DFT results

amorphous InGaZnO4 with a low mass density of 4.75 g cm⁻³, Zn atom (bonded to 4 O; 2.98 Å from the defect) at interstitial H (charge -1; as a hydroxyl; nearest metals Ga at 2.3 Å, In at 2.6 Å, Zn at 3.0 Å, Ga at 3.1 Å and In at 3.1 Å) by HSE06 on r²SCAN geometries (remark: such values missed their lab check; a learned potential made the glass; metals trap two of the electrons, and in HSE06 such forms are almost never as stable as charge +1) -> ⁶⁷Zn quadrupolar coupling constant C_Q -17.7 MHz